Simulation summary

compound, case, functional, remark, segregation energy relative to the middle of the film (negative = favorable) [eV per Y]
"slab model of the orthorhombic Pca21 Hf0.5Zr0.5O2 (111) surface (free-standing, 6 cation layers)", "polar axis c, Hf and Zr in alternating planes, 1×2 cell, with 2 OH⁻ on the positive face and 2 H⁺ on the negative face, doped with 2 Y for Hf and 1 O vacancy per 91 Å² cell, dopants in the outermost cation layer at the negative face", one-shot HSE06 on r2SCAN+rVV10 orbitals and geometries, the same calculation in r2SCAN+rVV10 missed its lab check; includes a lasting rearrangement of the host, -1.302